Task: estimate the hybrid DFT (HSE06) result for a dangling orbital on arsenic back-bonded to one In and two Ga atoms close to where Al$_{2}$O$_{3}$ meets the In$_{0.5}$Ga$_{0.5}$As(110) surface (1.0 Å into the In0.5Ga0.5As from interface 1, the upper (110) face of In0.5Ga0.5As against Al2O3, total charge 0, reaction: among the atoms of As• + HCl, a step that breaks As-Ga, Al-O, Al-O, Al-O, Al-Cl and O-H and forms As-Cl, Ga-O, Al-O, Al-H, O-Al, Al-O and Al-H) (remark: one path at one site in one model; may include a change elsewhere in the stack; the reactants have a lower arrangement; not checked against measurements).
Answer: initial-state energy relative to the isolated neutral dangling bond and gas-phase HCl -0.51 eV

Task: estimate the binary-encounter-Bethe (BEB) theory on G0W0 levels//ωB97X-D3(BJ) result for gaseous NbCl5(AsH3) (name: (arsine)pentachloroniobium) (remark: not checked against measurements).
Answer: maximum total electron ionization cross section σ$_{max}$ 27.4 Å² and E(σ$_{max}$) for electron-impact ionization 66 eV

Q: What does optB86b-vdW on r²SCAN geometries give for dissolved Cd in CuAl2 (space group I4/mcm) (rich limits set by the pure elements or spontaneous vacancies, ignoring other compounds) (remark: the same calculation in r2SCAN missed its lab check; this route is in doubt)?
A: The equilibrium activation energy for diffusion by the Al vacancy mechanism, relative to its most stable site (Cu-rich limit) is 1.57 eV and the activation energy for Al-vacancy-mediated diffusion at equilibrium under Al-rich conditions, referenced to the most stable site is 1.81 eV.

Task: estimate the DFT (r2SCAN) result for defect complex of an oxygen vacancy and an added nitrogen atom near the a-HfO$_{2}$/a-InGaZn$_{4}$O$_{7}$ heterointerface (d$_{int}$ = 0.9 Å (in a-InGaZn$_{4}$O$_{7}$, from interface #2)) (remark: one site in one model; the defect moves or rebonds away from this site; includes a wider rearrangement of the stack; not checked against measurements).
Answer: E$_{b}$(N) at E$_{F}$ = midgap of a-InGaZn$_{4}$O$_{7}$ (vs. free N atom, E$_{b}$ > 0 means bound) 6.10 eV

Task: estimate the DFT (PBEsol) result for (La, N) co-substituted perovskite BaTiO$_{3}$ (1 La on Ba sites and 1 N on O sites per 8 formula units) (stress-free Cm structure, most stable atomic arrangement found) (remark: not checked against measurements).
Answer: theoretical energy gap 1.62 eV

Task: estimate the DFT (r2SCAN) result for gold impurity atoms dissolved in orthorhombic zirconium disilicide (space group Cmcm) (chemical potentials bounded by the elemental phases or spontaneous vacancy formation, competing compounds not considered) (remark: this method missed its lab check).
Answer: activation energy for Zr-vacancy-mediated diffusion at equilibrium under Zr-rich conditions, referenced to the most stable site 11.26 eV, equilibrium activation energy for diffusion by the Si vacancy mechanism, relative to its most stable site (Zr-rich limit) 1.64 eV, equilibrium activation energy for diffusion by the Zr vacancy mechanism, relative to its most stable site (Si-rich limit) 7.30 eV and activation energy for Si-vacancy-mediated diffusion at equilibrium under Si-rich conditions, referenced to the most stable site 2.43 eV

Task: estimate the r²SCAN+rVV10 result for the reaction O(g) → O(surface) on Ge(100)-(2×1) with singly Cl-capped dimer atoms and 12.5 O/nm² adsorbed (1.28 nm² surface cell) (remark: this method missed its lab check on metals; a rebuilt layer, which a real surface needn't reach).
Answer: mean differential reaction energy over the range from zero to this coverage -5.40 eV

Q: What does hybrid DFT (HSE06) give for a defect pair of a manganese substitutional on gallium and a magnesium substitutional on gallium in gallium nitride (charge +1, spin 1, about Cs symmetry, nucleus: Ga with 4 N at 1.92 to 2.03 Å, 3.2 Å from the atom with the most spin, mean of 2 alike) (remark: the isotropic part lacks core polarization)?
A: The ⁶⁹Ga A-tensor eigenvalue of least magnitude is 24.3 MHz, the ⁶⁹Ga A-tensor eigenvalue of intermediate magnitude is 24.6 MHz and the gallium-69 hyperfine parameter along the principal axis of strongest coupling is 29.9 MHz.

Task: estimate the RPBE//r²SCAN+rVV10 result for a neutral In atom on Al's site in H-covered AlN(000-1) (H on three top atoms in four, 1.00 nm² cell) (remark: r2SCAN+rVV10 missed its lab check).
Answer: energy change on moving the atom from the sixth layer to the second layer -0.22 eV and E(layer 4) − E(layer 6) -0.12 eV

Q: What does r²SCAN with HSE06 band edges give for a silicon substitutional on sulfur in cubic ordered ZnSe$_{0.25}$S$_{0.75}$ (space group P$\bar{4}$3m) (chemically ordered alloy, growth conditions giving the lowest formation energy, Δμ(Si) = 0 eV, Δμ(S) = -1.97 eV with respect to elemental Si and S) (remark: not checked against measurements)?
A: The E$_{f}$(q = +3, E$_{F}$ = E$_{VBM}$) is 0.92 eV, the E$_{f}$(q = +2, E$_{F}$ = E$_{VBM}$) is 1.34 eV, the E$_{f}$(q = +1, E$_{F}$ = E$_{VBM}$) is 1.88 eV, the E$_{f}$(q = 0, E$_{F}$ = E$_{VBM}$) is 2.59 eV, the E$_{f}$(q = -1, E$_{F}$ = E$_{VBM}$) is 4.28 eV and the E$_{f}$(q = -2, E$_{F}$ = E$_{VBM}$) is 6.71 eV.

Q: What does RPBE ΔSCF on r²SCAN+rVV10 geometries give for an F atom (in HF, which has no bond to the surface; bonded to H; donating an H bond to O) of reacted hexafluorobutadiene (split into C4HF5 (with H from the slab, with no bond to the surface) and HF (with H from the slab, with no bond to the surface)) on (111) surface of TiN with a full oxygen overlayer where the next nitrogen layer would lie and hydrogen on every third oxygen atom (at a coverage of 1.08/nm²) (remark: not checked against measurements; an idealized termination; other products may be lower)?
A: The ΔE$_{B}$(F 1s) + Φ(adsorbate-free surface), relative to gaseous C$_{4}$F$_{6}$ F bonded to C at 1.35 Å is -4.77 eV.

Task: estimate the TASK result for V_In + 2 H near the a-HfO$_{2}$/a-In$_{2}$O$_{3}$ interface (d$_{int}$ = 3.0 Å (in a-In$_{2}$O$_{3}$, from interface #1)) (remark: one site in one model; one charge is only metastable; the glass itself may hold the carrier; includes a wider rearrangement of the stack; the same calculation in HSE06 missed its lab check).
Answer: (+5/+3) charge transition level above the a-In$_{2}$O$_{3}$ VBM -0.07 eV and (+2/+1) charge transition level above the a-In$_{2}$O$_{3}$ VBM -0.70 eV

Q: What does r²SCAN+rVV10 give for the band of the bend of OH bonded to Si (mixed with the rock of CH3 bonded to Si; the lower in wavenumber of 2 such; one mode per cell) at the reacting site after the step O-H* + SiMe3(NMe2) → O-SiMe3* + HNMe2 on α-quartz SiO2(0001) with 9.7 geminal silanols per nm² (1.4 nm² cell) (remark: not checked against measurements; the product may have lower forms)?
A: The IR band intensity per simulation cell (electric field along the surface normal) is 23 km/mol.

Task: estimate the DFT (r2SCAN) result for an O atom (bonded to 3 In; 2.35 Å from the defect) at an O vacancy (charge +2; the missing O was bonded to 4 In; nearest metals In at 2.1 Å, In at 2.3 Å, In at 2.5 Å, In at 2.6 Å and In at 3.3 Å) in amorphous oxide of In and Zn in the atomic ratio 2:1 (remark: not checked against measurements; a learned potential made the glass; without the cell's charged background, about 0.2 eV higher per unit of positive charge; with the core hole its sign may differ).
Answer: O 1s binding energy shift in the initial-state approximation, relative to the O mean in the pristine film -0.19 eV and initial-state O 1s core-level binding energy shift relative to the same atom in the defect-free structure 0.43 eV

Q: What does r²SCAN+rVV10 give for a cluster of 4 Co atoms on the bare monoclinic WO$_{3}$(001) surface (best structure from the search, no reaction with the substrate) (remark: this method missed its lab check; may include a change of the surface itself; an atom lies within the surface; includes the cost of raising sunken adatoms to the surface)?
A: The energy gain per atom on clustering of isolated adatoms (positive if clustering is favorable) is -0.60 eV and the adatom detachment energy (one atom, final state an isolated adatom) is -0.75 eV.

Task: estimate the harmonic transition-state theory on r²SCAN+rVV10//rev-vdW-DF2 result for the reaction AlH3(N(CH3)3)* → AlH3* + N(CH3)3* on Ru(0001) precovered with 11.8 F per nm² (1.02 nm² cell) (remark: the same calculation in rev-vdW-DF2 missed its lab check on clean surfaces' barriers; any barrier to entering the layer is left out; only an estimate, as no saddle converged; may be too fast, as any rise to the separated fragments isn't counted).
Answer: log10 of the reactive uptake coefficient at 300 °C, excluding site blocking by the layer 0.0

Task: estimate the ωB97X-D3(BJ) result for the gas-phase ligand exchange CuI + Al(CH3)2Cl → CuCl + Al(CH3)2I.
Answer: distance between the Cu and I atoms of the reacting bond in the first reactant 2.37 Å, Cu-I Mayer BO (reacting bond, reactant 1) 1.04, q(Cu) (Hirshfeld, reactant 1) 0.36 e, internuclear distance of the reacting Al–Cl bond in the second reactant 2.11 Å, Mayer bond order of the second reactant's reacting aluminum–chlorine bond 1.14 and q$_{Hirshfeld}$(Al) in reactant 2 0.58 e

Task: estimate the hybrid DFT (HSE06) result for a defect pair of a missing nitrogen atom and a carbon substitutional on silicon in beta-silicon nitride (N site in a shell of 3 Si, mean radius 1.74 Å, charge states -1 and -2 with net moments of 0 μB and 1 μB respectively, the -2 state being metastable) (remark: such barriers missed their lab check, and real ones can be far lower).
Answer: classical activation energy for electron capture at charge -1, from the CC diagram 0.09 eV and Marcus barrier for electron capture in charge state -1 0.09 eV

Q: What does DFT (r2SCAN) give for a missing oxygen atom near the interface of o-Hf$_{0.5}$Zr$_{0.5}$O$_{2}$(100) on a-Al$_{2}$O$_{3}$ (d = 4.2 Å from interface 1 into a-Al$_{2}$O$_{3}$, local coordination 3 × Al) (remark: one site in one model; a metastable level in HSE06; the same calculation in HSE06 missed its lab check)?
A: The ε(+1/0) − E$_{VBM}$ (orthorhombic Hf$_{0.5}$Zr$_{0.5}$O$_{2}$) is 2.94 eV.

Q: What does DFT (r2SCAN) give for a Ga atom (bonded to 5 O; 2.71 Å from the defect) at interstitial H (charge +1; as a hydroxyl; nearest metals Zn at 2.4 Å, Zn at 2.5 Å, In at 2.5 Å, Ga at 2.7 Å and In at 2.7 Å) in In-Ga-Zn oxide (amorphous, 2:1:3 metal atomic ratio) (remark: such values missed their lab check; a learned potential made the glass; includes a lasting rearrangement of the glass; the sign means little, as η is near 1)?
A: The ⁷¹Ga C_Q is 14.7 MHz and the electric field gradient asymmetry parameter is 0.96.

Q: What does ωB97X-D3(BJ) give for gaseous CoCp(CO)(NCMe)⁺ (doublet, cation of: (acetonitrile)(carbonyl)(cyclopentadienyl)cobalt)?
A: The shortest central atom–ligand distance d(Co–C) is 1.849 Å, the longest Co–C distance from the central atom to a ligand is 2.136 Å, the cobalt–nitrogen distance is 1.916 Å, the ∠C–Co–Cp is 126 degrees, the θ(C–Co–N) is 99 degrees and the ∠Cp–Co–N is 132 degrees.

Task: estimate the RPBE on r²SCAN+rVV10 geometries result for a shorted capacitor of monoclinic (P21/c) HfO2 (001) between RuAl(110) electrodes (8 cation planes thick, clamped to the polar phase's lattice, twofold axis a along the polar phase's long axis, CsCl-type RuAl strained to fit the film, abrupt single-domain model) (remark: not checked against measurements).
Answer: strength of the electric field in the film perpendicular to its plane 0.3 MV/cm

Q: What does HSE06 on r²SCAN geometries give for an O atom (bonded to 3 Ga; 2.84 Å from the defect) at an O vacancy holding one H (charge -1; as H on metal; the missing O was bonded to 3 Ga; nearest metals Ga at 1.6 Å, Ga at 1.9 Å, Ga at 2.1 Å, Ga at 3.2 Å and Ga at 3.4 Å) in non-crystalline Ga$_{2}$O$_{3}$ (remark: such values missed their lab check; a learned potential made the glass; metals trap two of the electrons)?
A: The oxygen-17 quadrupolar coupling C_Q is 5.89 MHz.

Task: estimate the r²SCAN on HSE06 geometries result for a defect pair of copper in an interstitial position and a sulfur substitutional on oxygen in monoclinic hafnium oxide (space group P2$_{1}$/c) (charge +2, spin 1/2, on the O site with 3 Hf at a mean 2.08 Å, about C1 symmetry, nucleus: Hf with 7 O at 2.06 to 2.21 Å and 1 Cu at 2.61 Å, 2.61 Å from the atom with the most spin) (remark: hardly checked against measurements for such a metal; the isotropic part lacks core polarization).
Answer: A$_{iso}$(¹⁷⁷Hf) -4.84 MHz and axial part (A∥ − A$_{iso}$)/2 of the ¹⁷⁷Hf hyperfine tensor -0.24 MHz